crystal & system & method & remark & result \\
\hline
SiO2(101) (α-cristobalite, 4.9 single silanols/nm²) & band of the Si-O stretch of OH bonded to Hf and Si (mixed with the motion of the slab's own bonds; one mode per cell) at the reacting site before the step Hf-O-H* + SiCl4 → Hf-O-SiCl3* + HCl (earlier: HfCl4 binds at O-H and loses Cl as HCl, then H2O replaces the grafted group's Cl with OH, releasing HCl (three times)), in-plane cell area of 1.6 nm² & rev-vdW-DF2 & - & mean length of the stretching bonds 1.682 Å \\
Ir(111), with a quarter layer of O in fcc hollows (2×2) & N atom (bonded to 2 C and Hf, and to Ir of the surface; one of 2 alike) of intact adsorbed Hf(NMe2)4, coverage 0.98 per nm² & r2SCAN ΔSCF on r2SCAN+rVV10 geometries & its lab check passed, but had no case like this & core-level N 1s binding energy (from the Fermi level, calibrated to one measured line) 397.75 eV \\
the aqueous equilibrium [Fe(NH3)4(H2O)2]²⁺ + NH3 ⇌ [Fe(NH3)5(H2O)]²⁺ + H2O & - & ωB97M-V/SMD//B3LYP-D4 with no outer waters & this method missed its lab check; the method's mean absolute error on like measurements is 8.1 log units; a species may have a lower form & log10 of the binding constant at 25 °C 1.9; standard Gibbs energy of reaction at 25 °C -11.1 kJ/mol \\
gas-phase reaction MoOCl4 + SiCl(OSiH3)3 → Mo(OSi(OSiH3)3)Cl5 & second reactant: a molecular model of a chloride; surface modeled: silica & transition-state theory with Eckart tunneling on PW6B95-D3(BJ)//ωB97X-D3(BJ) & not checked against measurements & log10 of the rate constant in cm³ molecule⁻¹ s⁻¹ (100 °C, high-pressure limit) -31.5; log10 of the rate constant in cm³ molecule⁻¹ s⁻¹ (200 °C, high-pressure limit) -28.5; log10 of the rate constant in cm³ molecule⁻¹ s⁻¹ (300 °C, high-pressure limit) -26.5; log10 of the rate constant in cm³ molecule⁻¹ s⁻¹ (400 °C, high-pressure limit) -25.1 \\